At the r²SCAN level, SrLaNS in R3m, rhombohedral shows a crystal density of 5.024 g/cm³, an average distance from each atom to its closest neighbor of 2.720 angstrom, a unit-cell parameter a of 3.938 angstrom, a c lattice constant of 20.13 angstrom and a mean bond length between the Sr site and its 6 nearest neighbours of 2.898 angstrom. According to r²SCAN, Cd5MgS5Se in P3m1 has a crystal density of 4.476 g/cm³, an average distance from each atom to its closest neighbor of 2.533 angstrom, a unit-cell parameter a of 4.174 angstrom, a c lattice constant of 20.31 angstrom and a mean bond length between the Mg site and its 4 nearest neighbours of 2.530 angstrom. At the r²SCAN level, Zr2PdIn in P4/mmm, tetragonal shows a crystal density of 8.355 g/cm³, an average distance from each atom to its closest neighbor of 2.956 angstrom, a unit-cell parameter a of 3.116 angstrom, a c lattice constant of 8.265 angstrom and a mean bond length between the In site and its 12 nearest neighbours of 3.134 angstrom. At the r²SCAN level, Ag2RhO2F in P-3m1 shows a crystal density of 8.145 g/cm³, an average distance from each atom to its closest neighbor of 2.254 angstrom, a unit-cell parameter a of 3.065 angstrom, a c lattice constant of 9.262 angstrom and a mean bond length between the Ag site and its 6 nearest neighbours of 2.520 angstrom. In the lab, unstrained CaTe (B1, Fm-3m) shows a density of 4.33 g/cm³. According to PBEsol, rock salt CaTe (-2.4% (001) biaxial strain) has a crystal density of 4.644 g/cm³, an average distance from each atom to its closest neighbor of 3.074 angstrom, a shortest bond length from Te to its first coordination sphere of 3.074 angstrom, a distance from tellurium to the furthest atom in its first coordination sphere of 3.172 angstrom and a strain perpendicular to the (001) plane of 0.711 %. At the rVV10 level, AlBiSe3 in C2/m shows a crystal density of 5.297 g/cm³, an average distance from each atom to its closest neighbor of 2.561 angstrom, a unit-cell parameter a of 15.43 angstrom, a length of lattice vector b of 3.748 angstrom, a c lattice constant of 10.95 angstrom and an interaxial angle β in the conventional cell of 110.6 degrees. In the lab, Hf2InC (P63/mmc) shows a density of 11.57 g/cm³ (theoretical density from lattice parameters). At the r²SCAN level, Hf2InC in R3m shows a crystal density of 11.41 g/cm³, an average distance from each atom to its closest neighbor of 2.481 angstrom, a unit-cell parameter a of 3.305 angstrom, a c lattice constant of 22.34 angstrom and a mean bond length between the In site and its 13 nearest neighbours of 3.266 angstrom. According to r²SCAN, AgTlSSe in I212121 has a crystal density of 6.421 g/cm³, an average distance from each atom to its closest neighbor of 2.576 angstrom, a unit-cell parameter a of 5.958 angstrom, a length of lattice vector b of 6.122 angstrom, a c lattice constant of 12.01 angstrom and a mean bond length between the Ag site and its 4 nearest neighbours of 2.596 angstrom. At the r²SCAN level, Ta3Cr2 in I4/mmm, tetragonal shows a crystal density of 14.01 g/cm³, an average distance from each atom to its closest neighbor of 2.656 angstrom, a unit-cell parameter a of 3.114 angstrom, a c lattice constant of 15.82 angstrom and a mean bond length between the Cr site and its 8 nearest neighbours of 2.671 angstrom. At the HSE06 level, CuAgBi2O4 in C2/m shows a crystal density of 7.549 g/cm³, an average distance from each atom to its closest neighbor of 1.986 angstrom, a unit-cell parameter a of 11.68 angstrom, a length of lattice vector b of 3.559 angstrom, a c lattice constant of 6.950 angstrom and an interaxial angle β in the conventional cell of 95.61 degrees. At the r2SCAN+D3(BJ) level, Sb2PS2 in C2/m, monoclinic shows a crystal density of 4.794 g/cm³, an average distance from each atom to its closest neighbor of 2.412 angstrom, a unit-cell parameter a of 10.67 angstrom, a length of lattice vector b of 3.884 angstrom, a c lattice constant of 12.39 angstrom and an interaxial angle β in the conventional cell of 114.0 degrees. At the PBEsol level, Bi2Te2SeS in P-1, triclinic shows a crystal density of 7.223 g/cm³, an average distance from each atom to its closest neighbor of 2.739 angstrom, a unit-cell parameter a of 6.809 angstrom, a length of lattice vector b of 7.527 angstrom, a c lattice constant of 7.884 angstrom and a first-shell ⟨d⟩ at the Bi site of 2.963 angstrom. According to rVV10, In2Sb2Te5Se in Pm, monoclinic has a crystal density of 6.129 g/cm³, an average distance from each atom to its closest neighbor of 2.970 angstrom, a unit-cell parameter a of 7.483 angstrom, a length of lattice vector b of 4.340 angstrom, a c lattice constant of 10.25 angstrom and an interaxial angle β in the conventional cell of 104.5 degrees. According to r²SCAN, Au2Al2S3Se in C2, monoclinic has a crystal density of 5.911 g/cm³, an average distance from each atom to its closest neighbor of 2.312 angstrom, a unit-cell parameter a of 11.83 angstrom, a length of lattice vector b of 5.815 angstrom, a c lattice constant of 5.837 angstrom and an interaxial angle β in the conventional cell of 119.3 degrees. According to r²SCAN, HfZrCu4 in F-43m, cubic has a crystal density of 9.870 g/cm³, an average distance from each atom to its closest neighbor of 2.640 angstrom, a unit-cell parameter a of 7.064 angstrom and a mean bond length between the Cu site and its 6 nearest neighbours of 2.498 angstrom. According to r²SCAN, Mg2YPt2 in I4/mmm, tetragonal has a crystal density of 8.841 g/cm³, an average distance from each atom to its closest neighbor of 2.759 angstrom, a unit-cell parameter a of 3.990 angstrom, a c lattice constant of 12.45 angstrom and a first-shell ⟨d⟩ at the Pt site of 2.661 angstrom. According to r²SCAN, LaAgZnGa2 in I-4m2 has a crystal density of 7.384 g/cm³, an average distance from each atom to its closest neighbor of 2.701 angstrom, a unit-cell parameter a of 4.373 angstrom, a c lattice constant of 10.62 angstrom and a mean bond length between the Ag site and its 4 nearest neighbours of 2.604 angstrom. According to HSE06, Ba2MgV2O8 in R-3m, rhombohedral has a crystal density of 4.633 g/cm³, an average distance from each atom to its closest neighbor of 1.847 angstrom, a unit-cell parameter a of 5.712 angstrom, a c lattice constant of 20.12 angstrom and a mean bond length between the Mg site and its 6 nearest neighbours of 2.411 angstrom. According to r²SCAN, Y2ZrAs3 in I4/mmm, tetragonal has a crystal density of 5.939 g/cm³, an average distance from each atom to its closest neighbor of 2.799 angstrom, a unit-cell parameter a of 4.027 angstrom, a c lattice constant of 17.03 angstrom and a mean bond length between the As site and its 6 nearest neighbours of 2.845 angstrom. According to r²SCAN, HfCr2N in P4/nmm, tetragonal has a crystal density of 10.41 g/cm³, an average distance from each atom to its closest neighbor of 2.212 angstrom, a unit-cell parameter a of 3.051 angstrom, a c lattice constant of 10.16 angstrom and a first-shell ⟨d⟩ at the Cr site of 2.515 angstrom. When LaNbO4 (monoclinic, C2/c) is measured, the density is 5.906 g/cm³ (powder, X-ray density, XRD unit cell). According to HSE06, LaNbO4 in I41/amd has a crystal density of 4.984 g/cm³, an average distance from each atom to its closest neighbor of 1.940 angstrom, a unit-cell parameter a of 7.583 angstrom, a c lattice constant of 6.857 angstrom and a mean bond length between the Nb site and its 4 nearest neighbours of 1.837 angstrom. At the PBEsol level, CsYIn2I6 in R3 shows a crystal density of 4.314 g/cm³, an average distance from each atom to its closest neighbor of 3.150 angstrom, a unit-cell parameter a of 8.460 angstrom, a c lattice constant of 22.60 angstrom and a mean shortest distance from I to any other atom of 3.015 angstrom. At the r²SCAN level, BaGaSiF in P4/nmm, tetragonal shows a crystal density of 4.856 g/cm³, an average distance from each atom to its closest neighbor of 2.602 angstrom, a unit-cell parameter a of 4.211 angstrom, a c lattice constant of 9.804 angstrom and a mean bond length between the Ga site and its 4 nearest neighbours of 2.577 angstrom. According to r²SCAN, Al2TaNbSe8 in Immm, orthorhombic has a crystal density of 5.705 g/cm³, an average distance from each atom to its closest neighbor of 2.499 angstrom, a unit-cell parameter a of 7.260 angstrom, a length of lattice vector b of 8.498 angstrom, a c lattice constant of 9.054 angstrom and a mean bond length between the Se site and its 3 nearest neighbours of 2.557 angstrom.